Pd (space group Fm-3m), interstitial N, most stable site with zero-point energy, N next to 6 Pd, N taken from N2 gas by r²SCAN (remark: this method missed its lab check on heats of solution; run without spin, though r2SCAN would give the crystal moments) → zero-point-corrected energy of solution ΔE_sol 1.31 eV